{"formula": "NbN on BAs(110)", "xc": "DFT-r2SCAN", "energy per unit interface area [J m-2]": 1.76}
{"formula": "CrSi contact to AlGaSb₂(001)", "xc": "DFT-r2SCAN", "energy per unit interface area [J m-2]": 1.38}